Computed values

crystal, symmetry, functional, net spin moment [μB per atom]
RbXeBr₃, "P2₁3, cubic", r2SCAN+rVV10, 0.00